We ran HSE06 on a Ge dangling bond (backed by three Ge) with added OH near the interface of GeO2 on Ge(001) (0.8 Å into the Ge from interface 1) (remark: one site in one model; the site was built around H, so may be tight; a lower structure may be missing; not checked against measurements) and found that its BE relative to a free OH radical (positive = bound), charge state 0 initial and final is 3.44 eV, its binding energy (positive if bound) relative to a free OH radical, Fermi level at the VBM of Ge is 3.44 eV, its Eb (>0 bound, free OH radical reference) at midgap EF of Ge is 3.16 eV and its binding energy (positive if bound) relative to a free OH radical, Fermi level at the CBM of Ge is 2.83 eV.